Simulation summary

At the r2SCAN level, Cu₂GaAlTe₄ (I-4, no. 82) shows a density of 5.57 g/cm³, an energy above competing phases of 1 meV/atom and a cohesive energy of 3.30 eV/atom.